[r²SCAN+rVV10 with HSE06 band edges] Pnma SrZnO2(100) on Pmc21 InGaN2(010) [wurtzite (10-10)]: band offset VBM(SrZnO2) − VBM(InGaN2) = 0.75 eV, band offset CBM(SrZnO2) − CBM(InGaN2) = 3.01 eV
[r²SCAN+rVV10] R-3m Bi4Se3(0001)/P21/c LaTaO4(001) interface (remark: this method failed a lab check: work of separation): interface separation energy = 0.38 J m-2
[hybrid DFT (HSE06)] O_As at the As-terminated ErAs(001)/GaAs(001) interface, 1.56×10¹⁴ per cm² (remark: a lone dopant may differ; an idealized interface; the same calculation in r2SCAN failed its lab check on Si and Ge): energy for As-site substitution in the GaAs interior with respect to the main interfacial site = 3.13 eV, relative energy (substituting for As in atomic layer 3 of GaAs, vs. main interface site) = 1.64 eV, energy with respect to the main interfacial site when replacing arsenic in the first atomic layer of ErAs = 0.00 eV, energy for As-site substitution in the ErAs interior with respect to the main interfacial site = 1.20 eV
[DFT (r2SCAN)] crystalline Ti3AlN4 electrode on a-HfSiO4, with 2 interfacial O atoms per nm² (remark: a learned potential made the glass): vacuum work function of the electrode cleaved from the insulator = 4.490 eV, unrelaxed W_sep = 2.390 J m-2